DFT results

Q: What does DFT (PBEsol) give for tantalum cluster (n = 3) on a bare monoclinic-phase HfO2(-111) substrate (lowest form found, unreacted with the surface) (remark: the same calculation in r2SCAN+rVV10 missed its lab check)?
A: The E_form per atom (vs. bulk metal) is 2.74 eV and the energy released per atom on forming the adsorbed cluster from free gas-phase atoms (positive if exothermic) is 6.20 eV.

Q: What does rev-vdW-DF2 give for a 4-atom Mo cluster on α-cristobalite SiO2(101) with 2.4 OSiMe3 and 2.4 OH per nm² (lowest form found, unreacted with the surface) (remark: the same calculation in r2SCAN+rVV10 missed its lab check; may include a change of the surface itself; an atom lies within the surface; rests on an intact structure that is metastable against reacting with the surface; a cluster reacted with the surface in this method; the flat form may be barely stable, or a saddle; the flat form isn't level)?
A: The E_form per atom (vs. bulk metal) is 3.48 eV, the energy released per atom on forming the adsorbed cluster from free gas-phase atoms (positive if exothermic) is 3.28 eV and the fragmentation energy, N → 2 + 2 atoms, both fragments adsorbed is 2.62 eV.